{"formula": "Ho-Co-Ga compound Ho₂Co₂Ga", "sg": "Immm", "xc": "DFT-r2SCAN", "D_calc [g/cm^3]": 9.39, "decomposition energy (negative if stable) [meV/atom]": 31, "total DOS at the Fermi energy [per eV per atom]": 0.41}